First-principles data

We ran mBJ on SnGeSi₄O₁₂ in C2 and found that its calculated band gap is 4.9 eV.

We ran HSE03 on a (111) slab of Ge-I (10.0 Å film, hydrogen-capped) and found that its calculated band gap is 0.9 eV.

When the sodium zirconium tin selenide Na₄ZrSnSe₆ in P1 is calculated with PBEsol, the calculated band gap is 0.6 eV.

We ran PBE on a 2D sheet of hafnium zirconium platinum sulfide Hf₂ZrPtS₈ and found that its calculated band gap is 0.9 eV.